Calculated properties

1. MgCoNi2N (P4/mmm, tetragonal): PBEsol+DMFT highest long-lived on-site d-electron moment in the paramagnetic (PM) phase 0.841 Bohr magnetons, instantaneous d-shell moment (maximum over sites) 1.528 Bohr magnetons
2. NiCu2Al (Cm), neutral Al vacancy, 36-atom cell, from the pure elements: r²SCAN E_f 1.18 eV
3. Ni3Si4 (C2/m), (001) surface, 4.5 Å film: MS-PBEl (remark: doubtful: it includes the strain energy of another functional's geometry) E_surf 1.75 J/m2
4. YNi2Ga, (11-20) film, about 12 Å thick (on the ordered crystal's own axes), with In for the outermost Ga: MVS D(E) averaged from about 0.2 eV below to about 0.2 eV above EF 0.714 states/eV per atom